Simulation summary

Within r²SCAN, Ca2Sc3S6 in C2/m, no. 12 is found to have an elastic Debye temperature θD of 474.8 K.